DFT results

[PBEsol] MgZnSn2O6 (space group R3), neutral Zn vacancy, 40-atom cell: average outward displacement of the defect's nearest neighbors = 0.148 Å, maximum displacement of a host atom from its unrelaxed position = 0.161 Å
[PBE] 4H-silicon carbide (space group P63mc), C_Si (q = 0) defect (site 2 of 2), simulation box of 32 atoms: average outward displacement of the defect's nearest neighbors = -0.184 Å, maximum displacement of a host atom from its unrelaxed position = 0.214 Å
[PBEsol] NiFeP (space group P-62m), Vac_Ni (q = 0) defect, simulation box of 27 atoms: average outward displacement of the defect's nearest neighbors = -0.111 Å, maximum displacement of a host atom from its unrelaxed position = 0.166 Å
[PBE] HfTaN2 (space group P-6m2), neutral Hf-on-Ta antisite, 36-atom cell: average outward displacement of the defect's nearest neighbors = 0.034 Å, maximum displacement of a host atom from its unrelaxed position = 0.037 Å
[PBE] Al3GaIn2P6 (space group Cm), Vac_P (q = 0) defect (site 4 of 4), simulation box of 36 atoms: average outward displacement of the defect's nearest neighbors = -0.201 Å, maximum displacement of a host atom from its unrelaxed position = 0.460 Å
[PBE] LaYAl2O6 (space group R32), neutral Al-on-La antisite, 40-atom cell: average outward displacement of the defect's nearest neighbors = -0.501 Å, maximum displacement of a host atom from its unrelaxed position = 0.501 Å
[PBE] ordered Ge1.5Si1.5N4 (space group Pm), Vac_Si (q = 0) defect (site 2 of 3), simulation box of 42 atoms: average outward displacement of the defect's nearest neighbors = 0.100 Å, maximum displacement of a host atom from its unrelaxed position = 0.261 Å
[PBE] ordered In1.5Al0.5O3 (space group R3), In_Al (q = 0) defect, simulation box of 40 atoms: average outward displacement of the defect's nearest neighbors = 0.177 Å, maximum displacement of a host atom from its unrelaxed position = 0.218 Å
[PBE] In2Sc5N7 (space group C2/m), Vac_N (q = 0) defect (next to 1 In and 5 Sc), simulation box of 42 atoms: average outward displacement of the defect's nearest neighbors = 0.060 Å, maximum displacement of a host atom from its unrelaxed position = 0.236 Å
[PBEsol] AlFe3H (space group Pm-3m), Vac_Fe (q = 0) defect, simulation box of 40 atoms: average outward displacement of the defect's nearest neighbors = -0.360 Å, maximum displacement of a host atom from its unrelaxed position = 0.360 Å
[PBEsol] CaNa4CS (space group P-6m2), Vac_Ca (q = 0) defect, simulation box of 28 atoms: average outward displacement of the defect's nearest neighbors = 0.187 Å, maximum displacement of a host atom from its unrelaxed position = 0.650 Å
[PBEsol] Ni6PtFe (space group P4/mmm), Vac_Ni (q = 0) defect (next to 8 Ni and 4 Pt), simulation box of 32 atoms: average outward displacement of the defect's nearest neighbors = -0.021 Å, maximum displacement of a host atom from its unrelaxed position = 0.072 Å
[LDA] In3NAs2 (space group P3m1), Vac_In (q = 0) defect (next to 4 As), simulation box of 24 atoms: average outward displacement of the defect's nearest neighbors = -0.479 Å, maximum displacement of a host atom from its unrelaxed position = 0.507 Å
[PBE] ordered In0.25Ga0.75N (space group P63mc), Vac_In (q = 0) defect, simulation box of 32 atoms: average outward displacement of the defect's nearest neighbors = 0.145 Å, maximum displacement of a host atom from its unrelaxed position = 0.194 Å
[PBE] ZnCd5SSe5 (space group P3m1), Zn_Se (q = 0) defect (site 2 of 5), simulation box of 36 atoms: average outward displacement of the defect's nearest neighbors = 0.070 Å, maximum displacement of a host atom from its unrelaxed position = 0.213 Å
[PBE+D3(BJ)] MoTiS2Se2 (space group P3m1), Vac_Mo (q = 0) defect (next to 3 S and 3 Se), simulation box of 36 atoms: average outward displacement of the defect's nearest neighbors = 0.028 Å, maximum displacement of a host atom from its unrelaxed position = 0.167 Å